{"formula": "c-indium oxide", "case": "H-O pair (Hᵢ–Oᵢ), charge 0, spin 1/2, about C1 symmetry, nucleus: In with 6 O at 2.13 to 2.26 Å, 2.5 Å from the atom with the most spin", "xc": "r2SCAN on HSE06 geometries", "remark": "this charge is never the stable one; the isotropic part lacks core polarization", "isotropic ¹¹⁵In hyperfine coupling a [MHz]": -102, "axial ¹¹⁵In hyperfine coupling b (A∥ = a + 2b) [MHz]": -2.26}
{"formula": "monoclinic IGZO", "sg": "P2/m, monoclinic", "case": "Al-vacancy pair (Al_Zn–V_In), Ga and Zn ordered in rows, charge -1, spin 1/2, on the In site with 6 O at a mean 2.19 Å, about Cs symmetry, nucleus: In with 6 O at 2.15 to 2.22 Å, 3.83 Å from the atom with the most spin", "xc": "r2SCAN on HSE06 geometries", "remark": "the isotropic part lacks core polarization", "isotropic ¹¹⁵In hyperfine coupling a [MHz]": -1.33, "axial ¹¹⁵In hyperfine coupling b (A∥ = a + 2b) [MHz]": 0.40}